{"formula": "Ga₃V", "sg": "No. 139", "xc": "DFT (r2SCAN)", "reflectivity at 450 nm [%]": 56, "reflectivity at 550 nm [%]": 55, "reflectivity at 633 nm [%]": 52, "reflectivity at 650 nm [%]": 52}